DFT results

r²SCAN+rVV10//rev-vdW-DF2 gives the dissociation of adsorbed Si$_{3}$H$_{8}$ into adsorbed SiH$_{3}$SiHSiH$_{3}$ and H on CO-precovered Ni/Si-terminated NiSi(111) (8.6 CO/nm²) (1.16 nm² cell) (remark: not checked against measurements; the surface itself rearranges; the layer rearranges into a higher form than its reference, and a lower one may exist) a reaction energy (each species adsorbed separately) of 0.49 eV.
r²SCAN+rVV10 gives the reaction Ge-Se + HCl → Ge-Cl + H-Se of one molecule with one Ge-Se bond in amorphous GeSe (at one 2.41 Å bond picked for a low transition state, with the attacked Ge bonded to 1 Se and 3 Ge, and the leaving Se to 2 Ge at an angle of 113° to the bond) (remark: this method missed its lab check on reaction energies; a learned potential made the glass; the attacked bond doesn't fully break) a reaction energy (from the free gas and the empty glass, negative if favourable) of 0.08 eV.
RPBE//rev-vdW-DF2 predicts that H loss from cyclo[C(CHCH)CH(O)CHCHCH]* to the surface, giving cyclo[C(CHC)CH(O)CHCHCH]* + H*, on Rh(100) (remark: not checked against measurements) has a reaction energy (each species adsorbed separately) of 0.03 eV.
rev-vdW-DF2 predicts that the elementary step H$_{2}$O$_{2}$_ad → 2 OH_ad on Mo(110) with a Cl precoverage of 8.9 × 10¹⁴ atoms/cm² (1.12 nm² cell) (remark: not checked against measurements; an adsorbed state may be short-lived; only a state on top of the layer, and a chemisorbed one may have been missed; the layer rearranges into a higher form than its reference, and a lower one may exist) has a reaction energy (each species adsorbed separately) of -4.60 eV.
RPBE//rev-vdW-DF2 predicts that the ligand-loss step Al(N(CH$_{3}$)$_{2}$)Cl_ads → AlCl_ads + N(CH$_{3}$)$_{2}$_ads on the Al/Ru-terminated RuAl(110) slab (remark: this method puts whole depositions too far uphill) has a reaction energy (each species adsorbed separately) of 0.40 eV.
rev-vdW-DF2 gives the elementary step CH$_{3}$C(CH)OH* + * → CH$_{3}$C(CH)O* + H* on Ir(100) (remark: not checked against measurements) a reaction energy (each species adsorbed separately) of -0.66 eV.
RPBE//rev-vdW-DF2 gives the reaction CN* → C* + N* on Al/Co-terminated CoAl(110) precovered with 6.6 Al(CH3) per nm² (0.91 nm² cell) (remark: not checked against measurements; the program warned about an electronic state) a reaction energy (each species adsorbed separately) of 0.89 eV.
rev-vdW-DF2 gives the reaction Co(tmeda)(C2H4)Cl* → Co(tmeda)Cl* + C2H4* on Co(0001) (tmeda: tetramethylethylenediamine) (remark: this method puts whole depositions too far uphill; a bond is so stretched that an adsorbate may be little more than its pieces; a pose with a barely broken bond is lower) a reaction energy (each species adsorbed separately) of -0.58 eV.
rev-vdW-DF2//r²SCAN+rVV10 predicts that the reaction O-H* + O-GaMe2* → (O)2GaMe* + CH4 (later ligand exchange; following O-H* + GaMe3 → O-GaMe2* + CH4; the grafted Ga is bonded to two O of the surface) on (001) surface of monoclinic HfO$_{2}$, hydroxylated with 7.6 bridging OH per nm² (1.06 nm² cell) (remark: not checked against measurements) has a reaction energy (to the separated products, at the best site found) of -0.36 eV.
rev-vdW-DF2 predicts that the bond scission of adsorbed SiICH$_{3}$ that gives CH$_{3}$* and SiI* on the Si-terminated (110) surface of Mo$_{5}$Si$_{3}$ (remark: not checked against measurements) has a reaction energy (each species adsorbed separately) of 0.27 eV.
rev-vdW-DF2 gives CH$_{2}$CHCHCH$_{2}$_ads → CH$_{2}$CHCHCH_ads + H_ads on aluminum-terminated Ni$_{2}$Al$_{3}$(10$\bar{1}$1) (remark: not checked against measurements) a reaction energy (each species adsorbed separately) of 0.45 eV.
rev-vdW-DF2 gives SiI$_{2}$OH* → SiI$_{2}$* + OH* on the Mo/Si-terminated tetragonal MoSi$_{2}$(110) surface (remark: not checked against measurements) a reaction energy (each species adsorbed separately) of 0.53 eV.
rev-vdW-DF2 gives H loss from SiHCH3* to give SiCH3* and H* on the Si-terminated (210) facet of HfSi (axis convention b < c < a) (remark: not checked against measurements) a reaction energy (each species adsorbed separately) of 0.52 eV.
ωB97M-V//r²SCAN+rVV10 predicts that the etch step *TiF + *O + HF(g) + H2O(g) → *TiF-F + *O-H + H2O(g) (HF splitting its H-F bond over TiF and O, with H2O as the proton's relay) on F-terminated rutile TiO$_{2}$(110) with terminal and bridging fluorine densities of 5.2 and 5.2 nm⁻², respectively (1.15 nm² cell) (remark: not checked against measurements; an adsorbed atom ends beneath the surface; other bonds change too; sensitive to the slab's thickness; the surface is metastable, as it has a lower form) has a reaction energy (from the separated reactants to the separated products, at the best site found) of 0.15 eV.
r²SCAN+rVV10 gives the reaction Mg-O + NH3 → Mg-NH2 + H-O of one molecule with one Mg-O bond in amorphous MgSiO3 (lowest found in a search over such bonds) (remark: this method missed its lab check on reaction energies; a learned potential made the glass; the search is unsure in glasses with a metal; the attacked bond doesn't fully break) a reaction energy (from the free gas and the empty glass, negative if favourable) of -0.56 eV.
r²SCAN+rVV10 predicts that the etch step (*N)3Si(OH) + H2O(g) + H2O(g) → (*N)2Si(OH)2 + *NH + H2O(g) (H2O breaking the Si-N back bond, with a second H2O as the proton's relay) on amorphous Si3N4 with 4.3 NH2 and 4.3 NH per nm² (at the Si that starts bonded to O at 1.65, N at 1.74, N at 1.75 and N at 1.77 Å, whose 1.75 Å bond breaks, 1.16 nm² cell) (remark: not checked against measurements; its edge-sharing tetrahedra may be unusually reactive; one patch of a glass that a learned potential made; one site of one small amorphous model; the surface is metastable, as it has a lower form) has a reaction energy (from the separated reactants to the separated products) of -0.72 eV, a reaction energy (from the separated reactants to the adsorbed products, before desorption) of -1.22 eV and a desorption energy of the gaseous product of 0.50 eV.